Simulation summary

Task: estimate the transition-state theory on r2SCAN+rVV10 result for the reaction N-H* + Ru(dmpd)2 → N-Ru(dmpd)* + Hdmpd (Ru(dmpd)2 = bis(2,4-dimethylpentadienyl)ruthenium) at a full inhibitor layer of acetic acid (bound by AcOH + NH2* → C2H3O2* + NH3; 4.3 per nm²), less one molecule per cell, on amorphous Si3N4 with 4.3 NH2 and 4.3 NH per nm² (1.16 nm² cell, gas at 10 Pa) (remark: not checked against measurements; a spectator ligand has slipped on or left its metal; its edge-sharing tetrahedra may be unusually reactive; one patch of a glass that a learned potential made; the slab has a lower form; with estimated vibrations).
Answer: Arrhenius activation energy at 250 °C, relative to the adsorbed state 2.97 eV, log10 of the prefactor of the reaction from the adsorbed state in s⁻¹ at 250 °C 12.9, log10 k_fwd (k_fwd in s⁻¹, adsorbed reactant) at 250 °C -15.7, log10 of the rate constant of the reverse reaction in s⁻¹ at 250 °C 3.4 and log10 of the reaction probability at 250 °C -27.2

Q: What does transition-state theory on r2SCAN+rVV10 give for the reaction MoOCl3* + H2 → MoHOCl2* + HCl on a-SiO2 (4.1 OH/nm²) bearing O-MoOCl3* from O-H* + MoOCl4 → O-MoOCl3* + HCl (A = 1.45 nm², P = 10 Pa) (remark: not checked against measurements; one patch of a glass that a learned potential made; the slab has a lower form)?
A: The Arrhenius activation energy at 250 °C, relative to the adsorbed state is 1.25 eV, the log10 of the prefactor of the reaction from the adsorbed state in s⁻¹ at 250 °C is 9.0, the log10 k_fwd (k_fwd in s⁻¹, adsorbed reactant) at 250 °C is -3.0, the log10 of the rate constant of the reverse reaction in s⁻¹ at 250 °C is 6.5, the Arrhenius desorption energy E_des of the gaseous product, T = 250 °C is 0.30 eV and the log10 of the pre-exponential of the product desorption step in s⁻¹ at 250 °C is 14.7.

Q: What does transition-state theory on optB88-vdW//r2SCAN+rVV10 give for the reaction RuCpEt(CO)2 → C9H9O2Ru* + H* (by C-H scission; RuCpEt(CO)2 = dicarbonyl(cyclopentadienyl)(ethyl)ruthenium) at a full inhibitor layer of bis(dimethylamino)dimethylsilane (bound by SiMe2(NMe2)2 → SiC6H17N2* + ½ H2; 1.9 per nm²) on pristine Ru(0001) (A = 1.57 nm², P = 10 Pa) (remark: not checked against measurements; an unconfirmed saddle; the inhibitors move aside, over an unknown barrier; with estimated vibrations)?
A: The Arrhenius activation energy at 250 °C, relative to the adsorbed state is 1.14 eV, the log10 k_fwd (k_fwd in s⁻¹, adsorbed reactant) at 250 °C is 0.1, the log10 of the rate constant of the reverse reaction in s⁻¹ at 250 °C is 5.5 and the log10 of the reaction probability at 250 °C is -11.5.

Task: estimate the transition-state theory on HSE06-D3(BJ)//r2SCAN+rVV10 result for the reaction O-H* + Ge2H6 → O-GeH2(GeH3)* + H2 on NH2/OH/NH-terminated amorphous Si2N2O (1.7, 3.4 and 3.4 groups/nm², respectively) (A = 1.18 nm², P = 10 Pa) (remark: r2SCAN+rVV10 missed its lab check on sticking probabilities; its edge-sharing tetrahedra may be unusually reactive; one patch of a glass that a learned potential made; the slab has a lower form; with estimated vibrations).
Answer: Arrhenius activation energy at 250 °C, relative to the adsorbed state 1.76 eV, log10 k_fwd (k_fwd in s⁻¹, adsorbed reactant) at 250 °C -5.8, log10 of the rate constant of the reverse reaction in s⁻¹ at 250 °C -2.3 and log10 of the reaction probability at 250 °C -17.0

Q: What does transition-state theory on rev-vdW-DF2//r2SCAN+rVV10 give for the reaction Mo(PhEt)2 → C16H19Mo* + H* (by C-H scission; Mo(PhEt)2 = bis(ethylbenzene)molybdenum) at a full inhibitor layer of ethanol (bound by EtOH → C2H5O* + ½ H2; 6.7 per nm²), less one molecule per cell, on pristine W(110) (A = 1.48 nm², P = 10 Pa) (remark: not checked against measurements; an unconfirmed saddle; the inhibitors move aside, over an unknown barrier; the reference layer relaxed to a lower form; with estimated vibrations)?
A: The Arrhenius activation energy at 250 °C, relative to the adsorbed state is 1.15 eV, the log10 k_fwd (k_fwd in s⁻¹, adsorbed reactant) at 250 °C is 0.6, the log10 of the rate constant of the reverse reaction in s⁻¹ at 250 °C is 3.4 and the log10 of the reaction probability at 250 °C is -14.9.

Task: estimate the transition-state theory on ωB97M-V//r2SCAN+rVV10 result for the reaction O-H* + HfCp(NMe2)3 → O-Hf(C5H5)(NMe2)2* + HNMe2 (HfCp(NMe2)3 = (cyclopentadienyl)tris(dimethylamido)hafnium) at a full inhibitor layer of (dimethylamino)trimethylsilane (bound by SiMe3(NMe2) + H* → SiC3H9* + C2H7N; 2.5 per nm²) on a-HfO2 (6.7 OH/nm²) (A = 1.19 nm², P = 10 Pa) (remark: not checked against measurements; a surface atom is drawn up, over an unknown barrier; an unconfirmed saddle; one patch of a glass that a learned potential made; with estimated vibrations).
Answer: Arrhenius activation energy at 250 °C, relative to the adsorbed state 2.01 eV, log10 k_fwd (k_fwd in s⁻¹, adsorbed reactant) at 250 °C -11.3, log10 of the rate constant of the reverse reaction in s⁻¹ at 250 °C 5.3 and log10 of the reaction probability at 250 °C -21.7

Q: What does transition-state theory on rev-vdW-DF2//r2SCAN+rVV10 give for the reaction [C6H5N]H* + InMe3 → [C6H5N]InMe2* + CH4 (InMe3 = trimethylindium) at a full inhibitor layer of aniline (bound by aniline → C6H6N* + ½ H2; 2.6 per nm²) on pristine Mo(110) (A = 1.54 nm², P = 10 Pa) (remark: not checked against measurements; its electronic state is in doubt; with estimated vibrations)?
A: The Arrhenius activation energy at 250 °C, relative to the adsorbed state is 1.31 eV and the log10 k_fwd (k_fwd in s⁻¹, adsorbed reactant) at 250 °C is -1.9.

Task: estimate the transition-state theory on r2SCAN+rVV10 result for the reaction Mo(CO)6 → Mo(CO)5* + CO at a full inhibitor layer of (dimethylamino)trimethylsilane (bound by SiMe3(NMe2) + H* → SiC3H9* + C2H7N; 2.7 per nm²) on amorphous Al2O3 with 7.2 OH per nm² (1.11 nm² cell, gas at 10 Pa) (remark: not checked against measurements; from a constrained structure, not a true saddle; one patch of a glass that a learned potential made; the slab has a lower form; with estimated vibrations).
Answer: Arrhenius activation energy at 250 °C, relative to the adsorbed state 2.11 eV, log10 of the prefactor of the reaction from the adsorbed state in s⁻¹ at 250 °C 12.3, log10 k_fwd (k_fwd in s⁻¹, adsorbed reactant) at 250 °C -8.1, log10 of the rate constant of the reverse reaction in s⁻¹ at 250 °C 12.6 and log10 of the reaction probability at 250 °C -19.5

Task: estimate the transition-state theory on HSE06-D3(BJ)//r2SCAN+rVV10 result for the reaction Si-H* + TiBr4 → Si-Br* + TiHBr3 on Si(100) (2×1) reconstructed surface with every dimer atom capped by one H (A = 1.18 nm², P = 10 Pa) (remark: r2SCAN+rVV10 missed its lab check on sticking probabilities).
Answer: Arrhenius activation energy at 250 °C, relative to the adsorbed state 0.91 eV, log10 k_fwd (k_fwd in s⁻¹, adsorbed reactant) at 250 °C 3.3, log10 of the rate constant of the reverse reaction in s⁻¹ at 250 °C 11.0 and log10 of the reaction probability at 250 °C -8.1

Q: What does transition-state theory on r2SCAN+rVV10 give for the reaction Hf(NMe2)4 → C8H23HfN4* + H* (by C-H scission; Hf(NMe2)4 = tetrakis(dimethylamido)hafnium) at a full inhibitor layer of butanethiol (bound by BuSH → C4H9S* + ½ H2; 5.6 per nm²), less one molecule per cell, on pristine Cu(110) (A = 1.08 nm², P = 10 Pa) (remark: not checked against measurements; the inhibitors move aside, over an unknown barrier; with estimated vibrations)?
A: The Arrhenius activation energy at 250 °C, relative to the adsorbed state is 1.95 eV, the log10 of the prefactor of the reaction from the adsorbed state in s⁻¹ at 250 °C is 9.9, the log10 k_fwd (k_fwd in s⁻¹, adsorbed reactant) at 250 °C is -8.9 and the log10 of the reaction probability at 250 °C is -21.4.

Task: estimate the transition-state theory on optB88-vdW//r2SCAN+rVV10 result for the reaction SiMe3(NHSiMe3) → SiMe3* + NHSiMe3* (SiMe3(NHSiMe3) = hexamethyldisilazane) on bare TiN(100) (1.16 nm² cell, gas at 10 Pa) (remark: r2SCAN+rVV10 missed its lab check on sticking probabilities; crowded by its periodic images).
Answer: Arrhenius activation energy at 250 °C, relative to the adsorbed state 1.35 eV, log10 k_fwd (k_fwd in s⁻¹, adsorbed reactant) at 250 °C -1.6, log10 of the rate constant of the reverse reaction in s⁻¹ at 250 °C -1.1 and base-10 logarithm of the per-site forward rate in s⁻¹ at 250 °C, assuming no reverse reaction -7.3